First-principles data

Q: What does PET-OMat-S (machine-learned potential) give for KCu₂As₂ [I4/mmm, tetragonal]?
A: The ΔH_f is -0.19 eV/atom.

Q: What does PBEsol give for CsRbK₂BeAs₂ [R3m, rhombohedral]?
A: The ΔH_f is -0.38 eV/atom.

Task: estimate the r2SCAN result for NiAg₄Al₅ [P4/mmm, tetragonal].
Answer: ΔH_f -0.12 eV/atom

Q: What does r2SCAN give for BaBSe₃ [P1, triclinic]?
A: The ΔH_f is -1.06 eV/atom.

Task: estimate the r2SCAN result for TaNb₂N₃ [P4/mmm, tetragonal].
Answer: ΔH_f -0.77 eV/atom

Task: estimate the mBEEF result for NbSi₃CGe₃ [Amm2, orthorhombic].
Answer: ΔH_f 0.33 eV/atom

Task: estimate the r2SCAN+rVV10 result for Nb₃Fe₃Ni₃InGa₂ [Imm2, orthorhombic].
Answer: ΔH_f -0.18 eV/atom

Q: What does r2SCAN give for NiSnSb [Pmn2₁, orthorhombic]?
A: The ΔH_f is -0.14 eV/atom.